First-principles data

Compound; Space group; Case; Method; Remark; Result
first transition state in the aqueous cleavage of the Ge-Ge bond of Ge(OH)3-GeH3 (a cluster model of germanium) by NH2O⁻; -; "3 further explicit waters, etchant at 1 mol/L, associative path; at this point: Ge-O forms"; B3LYP-D4/C-PCM; -; "Ge-Ge distance (bond to the leaving group) 2.431 Å; magnitude of the imaginary frequency 58 cm-1; Ge-O distance (forming bond) 2.820 Å; angle between the forming bond and the bond to the leaving group 79 degrees"
Ni(PF3)4 on Al/Ni-terminated NiAl(110) in the presence of preadsorbed C2H5 (4.9 × 10¹⁴ cm⁻²); -; slab cell with a surface area of 1.64 nm²; rev-vdW-DF2; -; "Ni-P bond length within the adsorbate 2.10 Å; F-P bond length within the adsorbate 1.58 Å"
clean AlAs(110) surface; -; "reaction H2Se(g) → SeH* + H* (dissociative adsorption; SeH goes to the Al atom and H to the As atom) at two bonded surface atoms (bare Al and bare As), A_cell = 1.36 nm²"; r2SCAN+rVV10; -; "Se-Al distance at the transition state (a bond that the reaction forms) 2.47 Å; H-As distance at the transition state (a bond that the reaction forms) 1.74 Å; Se-H distance at the transition state (a bond that the reaction breaks) 1.93 Å; lower bound on the transition state's imaginary frequency 682 cm-1"
amorphous SiO2 surface with F at an areal density of 4.1 atoms/nm²; -; N atom (bonded to 2 H and C, and to Si of the surface) of intact adsorbed BuNH2, surface coverage 0.69 nm⁻²; r2SCAN+rVV10; "one small patch, and a learned potential made the glass; the surface is metastable, as it has a lower form"; "bond length N-H 1.02 Å; bond length N-C 1.50 Å; bond length N-Si (to the surface) 1.91 Å; height above the adsorbate-free surface's top heavy atom -2.1 Å"
Ti2AlC; P63/mmc; MAX phase, shear on the (10-10) plane in the [-12-10] direction, all other stress components relaxed; RPBE; the same calculation in r2SCAN missed its lab check; ideal shear strength (first peak of the true stress) 17.7 GPa
Nb4N3; I4/mmm; Pd impurity, chemical potentials bounded by the elemental phases or spontaneous vacancy formation, competing compounds not considered; optB86b-vdW on r2SCAN geometries; the same calculation in r2SCAN missed its lab check; "equilibrium activation energy of diffusion by Nb vacancies, from its most stable site (Nb-rich) 5.11 eV; equilibrium activation energy of diffusion by Nb vacancies, from its most stable site (N-rich) 3.10 eV"
amorphous ternary oxide containing gallium and zinc in a mole ratio of 2 to 1; -; "O atom (bonded to 2 Ga and 1 Zn; 3.13 Å from the defect) at interstitial H (charge -1; as a hydroxyl; nearest metals Ga at 2.4 Å, Zn at 2.5 Å, Zn at 3.1 Å, Ga at 3.1 Å and Zn at 3.2 Å)"; LAK on r2SCAN geometries; "such values missed their lab check; a learned potential made the glass; it may ionize in a larger cell; metals trap two of the electrons"; quadrupole coupling C_Q of ¹⁷O 3.37 MHz
amorphous ternary oxide containing indium and zinc in a mole ratio of 1 to 3; -; "O atom (neighbours Zn at 1.95 Å (which has 4 O), Zn at 2.12 Å (4 O), In at 2.19 Å (5 O), In at 2.35 Å (6 O); 2.2 Å from the defect) at an O vacancy (charge +2; the missing O was bonded to 1 In and 4 Zn; nearest metals Zn at 2.0 Å, Zn at 2.1 Å, Zn at 2.3 Å, In at 2.4 Å and Zn at 3.0 Å)"; r2SCAN with half a core hole; "such values missed their lab check; a learned potential made the glass; includes a lasting rearrangement of the glass"; "shift of the onset of the O K-edge absorption (relative to the same atom without the defect) 0.04 eV; shift of the centroid of the O K-edge absorption (relative to the same atom without the defect) -0.05 eV"
interstitial hydrogen in amorphous indium tin zinc oxide (In:Sn:Zn = 4:1:1); -; 150-atom supercell, sample 5; r2SCAN + transition-state theory; "a learned potential made the glass; the activation energy is too high, to judge by measurements on In-Ga-Zn oxides"; "log10 of the defect's diffusivity in cm²/s (charge +1, at 100 °C) -17.8; log10 of the defect's diffusivity in cm²/s (charge +1, at 200 °C) -14.3; log10 of the defect's diffusivity in cm²/s (charge +1, at 300 °C) -12.1; log10 of the defect's diffusivity in cm²/s (charge +1, at 400 °C) -10.5"
gas-phase dissociation Ru(MeCp)(NH2) → Ru(NH2) + MeCp; -; -; CCSD(T)//ωB97X-D3(BJ); "not checked against measurements; some of this molecule's thresholds have a large triples correction"; bond dissociation energy at 0 K 4.92 eV
Mo3Al; Pm-3n; freestanding 0.61-nm-thick (110)-oriented thin film, 7 atomic layers thick, Mo surface and Al subsurface layers on each side, 0.87 Å apart before relaxation; RPBE on rescaled r2SCAN geometries; not checked against measurements; "excess energy over the bulk crystal (0 K, surplus atoms referred to Al metal) 0.741 eV/atom; excess energy per nominal surface area (0 K, surplus atoms referred to Al metal) 2.36 J/m²"
monoclinic hafnium oxide; -; (Sn_Hf + F_O) complex, charge 0, spin 1/2, on the O site with 3 Hf at a mean 2.08 Å, about C1 symmetry, nucleus: F with 2 Hf at 2.08 to 2.21 Å and 1 Sn at 2.34 Å, part of the defect, 2.34 Å from the atom with the most spin; PBEsol on HSE06 geometries; "this charge is never the stable one; in a test radical the isotropic part was over 25% off the all-electron value"; "isotropic ¹⁹F hyperfine coupling a 453 MHz; axial ¹⁹F hyperfine coupling b (A∥ = a + 2b) 52.4 MHz"
clean C54-TiSi2(001); -; "N atom (in C6H18HfN3; bonded to 2 C and Hf) of reacted HfCp(NMe2)3 (split into C6H18HfN3 (on Si and Ti) and C5H5 (on Ti)), surface coverage 0.64 nm⁻²"; r2SCAN ΔSCF on r2SCAN+rVV10 geometries; "not checked against measurements; the thin slab distorts; the surface is metastable, as it has a lower form; other products may be lower"; initial-state part of the N 1s shift (relative to N bonded to 2 C and Hf in gaseous HfCp(NMe2)3, a mean over 3 such atoms, after adding the adsorbate-free surface's work function) 0.74 eV
ordered Hf0.5Zr0.5O2; Pc; (Ta_Hf + Si_Hf) complex, polar orthorhombic phase, Hf and Zr in alternate (001) planes, charge 0, spin 1/2, about C1 symmetry, nucleus: Zr with 7 O at 2.06 to 2.26 Å, 3.35 Å from the atom with the most spin; HSE06; "not checked against measurements; this charge is never the stable one; the sign means little, as η is near 1"; "quadrupole coupling eQVzz/h of ⁹¹Zr -19.7 MHz; field-gradient asymmetry η 0.92"
aqueous cleavage of the Ge-S bond of Ge(OH)3-SGeH3 (a cluster model of sulfur-passivated germanium) by HF; -; 1 M etchant, 3 more waters treated explicitly, associative channel; B3LYP-D4/C-PCM; this method missed its lab check; Gibbs energy rise at 25 °C (between the two points that set ωB97M-V's barrier) 71.6 kJ/mol
4H-silicon carbide; P63mc; pair made of a vanadium substitutional on silicon and a magnesium substitutional on silicon, 4H polytype, charge -2, C1 symmetry, atom: the defect's Mg, with 4 C as neighbours; r2SCAN; -; "on-site force constant (stiffest axis, with all other atoms held) 14.7 eV/Å²; on-site force constant (middle axis, with all other atoms held) 13.7 eV/Å²; on-site force constant (softest axis, with all other atoms held) 12.9 eV/Å²"